Computed values

NiAlMo2O8 [P1] was studied in r²SCAN+U, where its enthalpy of formation equals -2.11 eV atom⁻¹.
AuGeAs [C2, No. 5] was studied in r²SCAN+rVV10, where its B0 equals 80 GPa.
Within the Bethe-Salpeter equation for an X-ray absorption spectrum (on r²SCAN's bands), eitelite Na2Mg(CO3)2 is found to have a X-ray absorption cross section at the first maximum of the carbon K edge from the Bethe–Salpeter equation of 8.90 Mb.
PbIn2O5 (lead indium oxide) [Cmcm, No. 63] was studied in r2SCAN, where its enthalpy of formation equals -1.48 eV atom⁻¹.
The (11-20) surface of alpha-Si3N4 [P31c] was studied in r2SCAN (remark: may be polar), where its E_surf equals 2.71 J m⁻². Experimentally, Si3N4 (phase not stated) has a mean surface energy of 1.8 J/m² (clean powder surface).
Within r²SCAN, quasi-harmonic to first order, the Ni-In compound Ni3In [P63/mmc, No. 194] is found to have a mean linear thermal expansion coefficient at 300 K from r2SCAN of 12.8 ppm/°C, a r2SCAN average linear TEC in the range 300–1000 K of 13.3 ppm/°C, a r2SCAN-calculated mean Grüneisen constant at 300 K of 1.98 and a (∂P/∂T)_V at 300 K (r2SCAN) of 6.20 MPa/K.
Within r2SCAN, Bi16O25 [I-42m] is found to have a highest magnetic moment on any atom of 0.52 μB, a net magnetization of 0.03 T and a min(E_non-FM) − EFM of 4 meV per magnetic atom.
Sc2InO [Cmcm] was studied in r2SCAN, where its phonon-limited resistivity at 300 K along the most conductive direction (r2SCAN, with any spin-orbit correction) equals 28.24 μΩ cm.
Within r2SCAN, Ba2TaO4 (barium tantalum oxide) [I4/mmm, No. 139] is found to have a frequency of the softest optical mode at the Brillouin-zone center of 93 1/cm and an ω_max(Γ) without LO-TO splitting of 543 1/cm.
Within r²SCAN+rVV10, the (011) surface of SrZrSi2O7 [P21/c] is found to have an E_surf of 1.29 J m⁻².
Within r2SCAN, YTiNbO6 (yttrium titanium niobium oxide) [P21/c, No. 14] is found to have a volume of 11.7 Å^3/atom.
Na2CdPb [F-43m] was studied in r2SCAN, where its calculated band-gap energy equals 0.00 eV.
PrCoGe3 [I4mm] was studied in r2SCAN, where its volume equals 18.3 Å^3/atom.
Within r²SCAN+rVV10, MgP2 (magnesium phosphide) [C2/m, No. 12] is found to have a ρλ product of 22.0 10⁻¹⁶ Ω m², a best-axis ρλ product of 9.8 10⁻¹⁶ Ω m², a highest ρλ among the transport axes of 752.4 10⁻¹⁶ Ω m² and a current spin polarization P (majority minus minority) of 0.00 %.
dihafnium selenide [Pnnm, No. 58] (wavelength: 633, thickness: 10) was studied in r²SCAN+rVV10, where its average C_abs/V of a small sphere in water (λ = 400–700 nm) equals 13.5 μm² per μm³, its average C_abs/V of a small sphere in water (λ = 700–1350 nm) equals 5.1 μm² per μm³ and its avg. imaginary dielectric constant from band-to-band transitions (800–2500 nm) equals 32.4.
LiMgGe [C2/c] (no spin) was studied in r2SCAN, where its volume equals 17.4 Å^3/atom.
ScGaO3 (scandium gallium oxide) [Pna21, No. 33] was studied in r²SCAN+rVV10, where its total (electronic + ionic) dielectric constant equals 14.5.
The (1 0 0) surface plane of AgInGeS4 [I-4, No. 82] was studied in r²SCAN+rVV10, where its E_surf equals 0.79 J m⁻².
Within G0W0 from r²SCAN, Cu3GeSe4 [I-42m, No. 121] is found to have a τe at 2 eV (G₀W₀) of 5.9 fs, a λ_IMFP of electrons at an energy of 2 eV (G0W0) of 1.5 nm, a λ_IMFP of electrons at an energy of 5 eV (G0W0) of 1.4 nm, a quasihole lifetime at 2 eV from one-shot GW of 1.4 fs and a hole IMFP at 2 eV (G0W0) of 0.1 nm.
Th3Cd2C (thorium cadmium carbide) [P4132, No. 213] was studied in r2SCAN, where its total magnetic moment per atom equals 0.00 μ_B/atom.
Within r²SCAN+rVV10, NaCu4Sb2 (sodium copper antimonide) [R-3m, No. 166] is found to have an enthalpy of formation of -0.11 eV atom⁻¹.
Mg2CdTeSe2 [Cmc21, No. 36] was studied in r2SCAN, where its volume equals 29.2 Å^3/atom.
Tb2TeS2 [Immm, No. 71] was studied in Boltzmann equation in the hybrid HSE06, where its off-diagonal share of the lattice thermal conductivity at 300 K in an HSE06 BTE calculation equals 2.28 %, its κL,max/κL,min (HSE06, 300 K) equals 2.03, its phonon thermal conductivity κph at 300 K in the direction of poorest heat conduction, calculated with HSE06 equals 2.19 W m-1 K-1, its HSE06 average phonon linewidth-to-frequency ratio at 300 K equals 5.0 % and its direction-averaged lattice thermal conductivity κ_lat at 300 K from the HSE06 phonon BTE equals 3.60 W m-1 K-1.
Cr4GeS8 [F-43m, No. 216] was studied in r2SCAN, where its highest magnetic moment on any atom equals 2.57 μB, its net magnetization equals 0.00 T and its min(E_non-FM) − EFM equals -17 meV per magnetic atom.